Simulation summary

r2SCAN gives hydrogen interstitial (H_i) in low-density amorphous InGaZnO4, density 5.53 g/cc (averaged over sites, Fermi level at EC, chemical potential from ½H2) (remark: a learned potential made the glass; not checked against measurements) an energy of formation for charge state +1 of -0.78 eV and a ΔEf for q = -1, considering only hydridic H for q = -1 of 0.98 eV.
LAK ΔSCF on r²SCAN geometries predicts that an In atom (neighbours O at 2.06, 2.10, 2.10, 2.11 and 2.45 Å; nearest metal Ga at 3.01 Å; 2.39 Å from the defect) at an O vacancy (charge +2; the missing O was bonded to 3 In and 1 Ga; nearest metals In at 2.2 Å, In at 2.3 Å, In at 2.4 Å, Ga at 2.4 Å and In at 3.1 Å) in amorphous In-Ga-Zn oxide (In:Ga:Zn = 4:1:1) (remark: not checked against measurements; a learned potential made the glass; without the cell's charged background, about 0.2 eV higher per unit of positive charge) has an In 3d core-level shift (CLS) from the mean In binding energy in the pristine film of 0.65 eV.
HSE06 gives lanthanum replacing hafnium (La_{Hf}) in ordered Hf0.5Zr0.5O2 in Pc, no. 7 (polar orthorhombic phase, Hf and Zr in alternate (001) planes, charge 0, spin 1/2, about C1 symmetry, nucleus: La with 8 O at 2.22 to 3.03 Å, part of the defect, 4.7 Å from the atom with the most spin) (remark: a lower, rearranged state exists; the defect's images may have set the spin's place; the isotropic part lacks core polarization) an A_iso(¹³⁹La) of 36.5 MHz and an anisotropic ¹³⁹La hyperfine coupling constant b (A∥ = a + 2b) of 18.5 MHz.
rev-vdW-DF2//r²SCAN+rVV10 predicts that the etch step *CuF + *F → CuF2(g) (the Cu is an adatom, and takes F from the terrace) on Cu(100) with a terrace F density of 1.0 per nm² (lateral cell area of 1.01 nm²) (remark: not checked against measurements; a higher saddle may lie on the way; its electronic state is in doubt; the open-shell product is less sure) has an overall activation energy with desorption included, taken as the largest climb from any state to a later one of 3.01 eV.
r²SCAN+rVV10 gives the ligand transfer F* + Hacac → acac* + HF, which hands acac to a top Hf atom (originally bonded to 6 F) on (100) facet of HfF4 (lateral cell area of 1.52 nm²) an O-Hf separation at the saddle point (bond formed in the reaction) of 2.15 angstrom, a H-F separation at the saddle point (bond formed in the reaction) of 1.25 angstrom, a hydrogen-oxygen distance in the transition-state geometry, for the bond that breaks of 1.13 angstrom, a fluorine-hafnium distance in the transition-state geometry, for the bond that breaks of 2.13 angstrom and a lower bound on the magnitude of the transition-state imaginary frequency of 560 1/cm.
ωB97M-V without VV10//ωB97X-D3(BJ) gives gaseous GeClBr3 (name: tribromochlorogermane) (remark: not checked against measurements) a rotationally averaged electronic polarisability in the static limit of 16.1 Å^3.
HSE06 (partly with r²SCAN force constants) + T-matrix and Boltzmann transport gives Sb on Ga's site in zinc-blende GaAs in F-43m (charge +2, no free-carrier scattering, 1e20 defects/cm³) (remark: the same calculation in r2SCAN missed its lab check on dopants that give free carriers; the defect's scattering is probably a little low; the change in the bonds probably reaches beyond the atoms calculated; from a small supercell, whose images affect the defect strongly) a lattice thermal conductivity κL at 300 K including only the force-constant perturbation of the defect of 39.6 W m⁻¹ K⁻¹.
CCSD(T)//ωB97X-D3(BJ) gives the gas-phase oxidative addition RhCp + NH3 → RhH(NH2)Cp (remark: the same calculation in ωB97M-V missed its lab check on activation energies; its basis overbinds saddles with such heavy atoms, so the barrier is probably too low) a ΔH‡ (298 K, triplet path, vs. separated reactants) of 0.9 kJ mol⁻¹.
r2SCAN gives an O atom (neighbours Zn at 1.97 Å (which has 4 O), In at 2.15 Å (4 O), In at 2.23 Å (6 O), Ga at 2.28 Å (5 O); 2.28 Å from the defect) at an O vacancy (charge +1; the missing O was bonded to 1 In and 2 Zn; nearest metals Zn at 1.8 Å, In at 1.8 Å, Zn at 1.9 Å, Ga at 3.5 Å and Ga at 3.7 Å) in amorphous In-Ga-Zn oxide (In:Ga:Zn = 1:2:1) (remark: not checked against measurements; a learned potential made the glass; this form is never the stable one in HSE06) an isotropic ¹⁷O hyperfine constant a_iso of -87.0 MHz, a ¹⁷O hyperfine principal value (smallest in magnitude) of -71.0 MHz, a ¹⁷O hyperfine principal value (intermediate in magnitude) of -72.0 MHz and a largest-magnitude ¹⁷O A-tensor principal component of -119 MHz.
HSE06 gives tantalum replacing silicon (Ta_{Si}) in zincblende Si0.5Ge0.5 in F-43m, no. 216 (ordered phase of the alloy, minimum-energy defect configuration at each q) (remark: not checked against measurements) a relaxation volume in charge state -1 with the Fermi level at the valence band maximum of 11.4 Å^3, a V_rel (q = -1, EF = CBM) of 14.2 Å^3, a sensitivity of the defect formation energy to biaxial tensile strain in the (001) plane, charge state -1, electron chemical potential at the VBM of -78 meV/% and a strain sensitivity of the charged-state formation energy at the VBM, q = -1, uniaxial tensile stress along [110], signed per unit tensile strain of -38 meV/%.
TASK on r²SCAN geometries gives 3C-SiC:Ga (F-43m, [Ga] = 1.5×10²¹ cm⁻³, 3.12% of C sites) (periodically repeated neutral dopants, lattice constants fixed at the undoped r2SCAN values, no SOC) (remark: not checked against measurements) a minority-spin energy shift of the lowest split CBM component (doped minus undoped) of -0.151 eV, a spectral weight of the lowest level of the split conduction band edge (minority spin) of 31 %, a minority-spin CB edge shift (doped − undoped), second-lowest split level of 0.141 eV and a minority-spin spectral weight of the second-lowest level of the split conduction band edge of 65 %.
r²SCAN+rVV10 predicts that GaMe3 adsorbed on bare anatase TiO2(101) (coverage 0.86 per nm², intact) has a length of the shortest adsorbate-to-surface Ga-O bond of 2.13 angstrom, a maximum change in Ga–C bond length upon adsorption of 0.030 angstrom and a maximum change in C–H bond length upon adsorption of 0.010 angstrom.
r²SCAN+rVV10 gives Pt_2/h-BN monolayer (lowest-energy flat-lying configuration) a minimum Pt–Pt distance within the cluster of 2.50 angstrom, a distance to the nearest surface N atom of 2.20 angstrom, a Bader net charge on the supported cluster (positive = electron-deficient) of -0.13 e, a cluster net spin magnetic moment from Hirshfeld analysis of 1.8 μ_B and a cluster adhesion energy referenced to the unrelaxed gas-phase cluster in its supported shape (positive means bound) of 1.24 eV.
PBEsol gives rock salt Al0.67Sc0.33N with P on 8.33% of the anion sites (zero external stress, random alloy modelled by one Al32Sc16P4N44 SQS) (remark: the same calculation in r2SCAN+rVV10 missed its lab check) an energy relative to the wurtzite phase of 132.6 meV per formula unit.
LDA predicts that Al0.75Sc0.25N (wurtzite), Zn content 2.08% and Si content 2.08% of cation sites (zero external stress, random alloy modelled by one Al34Sc12SiZnN48 SQS) has a static dielectric constant perpendicular to c at fixed strain of 9.49 and a static dielectric tensor component ε33 at fixed strain of 12.55.
DD-PBE0 on r²SCAN geometries gives an additional ruthenium atom in an amorphous SiBCN matrix containing 8% hydrogen (defect charge +4, EF at mid-gap, mean over cells (lowest-energy site in each)) (remark: not checked against measurements; the glass is a bond-switching model; the guest binds to a flaw of the glass in some cells; the glass settled further in some cells; charge or spin leaves the guest in some cells; this method may prefer other sites) a solution energy (atomic Ru reference) of 0.08 eV.
transition-state theory on ωB97M-V//r²SCAN+rVV10 gives the reaction N-H* + Ru(EtCp)2 → N-Ru(EtCp)* + EtCpH (Ru(EtCp)2 = bis(ethylcyclopentadienyl)ruthenium) at a full inhibitor layer of dichlorodimethylsilane (bound by SiMe2Cl2 + H* → SiC2H6Cl* + HCl; 2.6 per nm²) on a-Si3N4 with 4.3 NH2/nm² and 4.3 NH/nm² (lateral cell area 1.16 nm², under 10 Pa of gas) (remark: not checked against measurements; a higher saddle may lie on the way; an unconfirmed saddle; its edge-sharing tetrahedra may be unusually reactive; one patch of a glass that a learned potential made; the separated products may be too high; the slab has a lower form; with estimated vibrations) a log10 of the net rate per site in s⁻¹ at 150 °C, for this reaction in the absence of competing ones of -43.9, a log10 of the net rate per site in s⁻¹ at 250 °C, for this reaction in the absence of competing ones of -35.8 and a log10 of the net rate per site in s⁻¹ at 350 °C, for this reaction in the absence of competing ones of -30.2.
PBEsol ΔSCF on r²SCAN geometries gives an O atom (bonded to 2 Ti at 1.73 to 2.19 Å and 1 Hf at 2.10 Å; 3.0 Å from the defect's centre; 2.1 Å into the monoclinic HfO2(010) from the electrode's outer plane) at Al on Hf's site (3.4 Å into the monoclinic HfO2(010) from the electrode's outer plane) in a stack of m-HfO2(010) with TiN(001) top and bottom electrodes and 7.5 additional O atoms per nm² (remark: atoms' shifts narrowly missed their lab check; one small model of the interface) an O 1s core-level shift relative to the same atom in the defect-free structure of 0.03 eV, an initial-state contribution to the O 1s core-level shift relative to the same atom without the defect of 0.23 eV and a final-state (screening) contribution to the O 1s binding energy shift relative to the same atom in the defect-free structure of -0.20 eV.
optB88-vdW//PBE0-D3(BJ) gives the gas-phase reaction Al(CH3CH(CH2)CH3)2Cp → AlH(CH3CH(CH2)CH3)Cp + CH3C(CH2)CH3 (remark: the same calculation in ωB97M-V missed its lab check) an enthalpy of reaction at 298 K of 93.2 kJ mol⁻¹.
HSE06 predicts that an O vacancy with 2 N in place of 2 O beside it near the interface of amorphous SiO2 on amorphous InGaZnO4 (model 2) (0.4 Å into the amorphous SiO2 from interface 1) (remark: one site in one model) has an integrated spin density in charge state +1 of 1 μ_B and a Hirshfeld spin on the main spin-bearing atom, N, q = +1 of 0.72 μ_B.
HSE06 predicts that an O vacancy near the SiO2/Si3N4 interface (2-coordinated site (all Si) in amorphous SiO2, 4.1 Å away from interface 2) (remark: one site in one model; not converged with the cell's size; this method missed its lab check; includes rebonding) has a ΔQ between the relaxed geometries of charge states +2 and +1 of 7.9 amu^½ Å.
r²SCAN+rVV10//rev-vdW-DF2 predicts that CH3CH2CH3 adsorbed on Ru(0001) (remark: the same calculation in rev-vdW-DF2 missed its lab check on binding energies) has a harmonic ΔG_ads at 200 °C, 10 Pa of 0.53 eV, a harmonic ΔG_ads at 300 °C, 10 Pa of 0.74 eV and a harmonic ΔG_ads at 400 °C, 10 Pa of 0.96 eV.
DD-PBE0 on HSE06 geometries predicts that a carbon–hydrogen defect pair (C_{N}–H_{i}) in wurtzite AlN (charge -1, spin 1/2, about Cs symmetry, nucleus: Al with 4 N at 1.90 to 1.93 Å and 1 H at 2.10 Å, 2.1 Å from the atom with the most spin, mean of 2 alike) (remark: this charge is never the stable one; the isotropic part lacks core polarization) has a ²⁷Al isotropic hyperfine coupling constant of -11.6 MHz and a ²⁷Al anisotropic hyperfine constant b (A∥ = a + 2b) of 3.39 MHz.
r2SCAN predicts that interstitial Ta in amorphous Ti42Si8N50 (relaxation started from the biggest holes in the network, averaged over sites) (remark: a learned potential made the glass) has an electrons lost by Ta at its resting site (Bader analysis) of 1.83 e, a volume of the Bader basin of Ta at its resting site of 13.1 Å^3, a Ta magnetic moment at the energy minimum of 0.0 μ_B and an equilibrium distance between Ta and the closest atom of 2.04 angstrom.
rev-vdW-DF2 gives an ordered monolayer of the phosphonic acid C12H27O3P (R-PO(OH)2 → RPO3H* + ½ H2, R = dodecyl) on adsorbate-free Au(111) surface (coverage 3.43 molecules nm⁻², 1 per surface cell) (remark: this kind of calculation missed its lab check; without the herringbone reconstruction) a SAM thickness (uncoated surface's top atom to molecules' top atom, H atoms excluded) of 12.4 angstrom.
detailed balance with unit sticking on r²SCAN+rVV10//rev-vdW-DF2 predicts that CH3CCC(CH3)O on the Co/Si-terminated (110) surface of CoSi2 (remark: the same calculation in rev-vdW-DF2 missed its lab check on binding energies) has a log10 k_des (s⁻¹) at 200 °C of -15.7, a log10 k_des (s⁻¹) at 300 °C of -9.4 and a log10 k_des (s⁻¹) at 400 °C of -5.1.
r²SCAN on HSE06 geometries predicts that nickel replacing gallium (Ni_{Ga}) in hexagonal GaN (q = 0, S = 3/2, approximately C_3v symmetry) has a total gallium spin population of 0.06 electrons, a total nitrogen spin population of 1.10 electrons and a total nickel spin population of 1.84 electrons.
LAK ΔSCF on r²SCAN geometries gives the nearest metal to an H on metal at an O vacancy holding one H (charge -1; with two electrons trapped on metals) in amorphous mixed oxide of indium, gallium and zinc in the atomic proportions 3:1:1 (remark: not checked against measurements; a learned potential made the glass; most sites may ionize in a larger cell; most sites are probably less stable than at charge +1) a 1σ spread of the Zn 2p core-level binding-energy shift over 5 sites where that atom is Zn of 0.49 eV.
r²SCAN + a Boltzmann size-effect model gives AlAu in P2_1/m, no. 11 (monocrystalline with (001) top facet, current flow along [010], zero surface specularity) (remark: not checked against measurements; its bulk resistivity comes from a calculation that missed its lab check) a ρ_film (5 nm, 295 K) of 25.1 micro-ohm cm, a ρ_film (10 nm, 295 K) of 20.1 micro-ohm cm and a ρ_film (20 nm, 295 K) of 17.3 micro-ohm cm.
r²SCAN on r²SCAN+rVV10 geometries predicts that a Mo atom (bonded to 6 C) of intact adsorbed Mo(CO)6 on surface-fluorinated (-111)-oriented monoclinic HfO2 (fluorine areal density 18.3 nm⁻²) (coverage 0.76 × 10¹⁴ cm⁻²) (remark: the surface is metastable, as it has a lower form; a bond of the surface opens) has a net Bader charge of the molybdenum atom in the ground state of 1.41 e, a q_Bader(Mo) with the core hole (hole charge included) of 1.12 e and an adsorbate Bader electron gain in the core-hole state (overstates charge transfer) of 0.05.
r²SCAN+rVV10 predicts that an inhibitor layer of bis(dimethylamino)dimethylsilane (bound by SiMe2(NMe2)2 + H* → SiC4H12N* + C2H7N) on amorphous Al2O3 surface with an OH density of 7.2 nm⁻² (lateral cell area: 1.11 nm²) (remark: this method missed its lab check on layers' densities and losses; one patch of a glass that a learned potential made; the slab has a lower form) has a reaction energy per molecule for raising the grafting density from 0 to 0.9 nm⁻² of -1.38 eV.
transition-state theory on rev-vdW-DF2//r²SCAN+rVV10 (no better than guessing on published processes) predicts that the initial uptake of bis(cyclopentadienyl)ruthenium after the inhibitor ethanol (100 Pa; a layer with a one-molecule gap in each cell wherever it stays) on TiN(100) (bare) versus OH-terminated a-SiO2 at 4.1 per nm² (precursor partial pressure 10 Pa) (remark: this method missed its lab check on sticking probabilities; first steps on ideal surfaces, not a film's selectivity; one patch of a glass that a learned potential made; the limits are for a further step that takes 1 s or no time; the slab has a lower form; this approach missed its lab check on selectivity; uptake on TiN(100) may be too low) has a lower limit of the base-10 logarithm of the rate of uptake on TiN(100) relative to that on SiO2 at 150 °C of -19.6, a lower limit of the base-10 logarithm of the rate of uptake on TiN(100) relative to that on SiO2 at 250 °C of -19.1, a lower limit of the base-10 logarithm of the rate of uptake on TiN(100) relative to that on SiO2 at 350 °C of -18.6, an upper limit of log10 of the uptake rate on TiN(100) over that on SiO2 at 150 °C of -7.8, an upper limit of log10 of the uptake rate on TiN(100) over that on SiO2 at 250 °C of -7.1 and an upper limit of log10 of the uptake rate on TiN(100) over that on SiO2 at 350 °C of -6.6.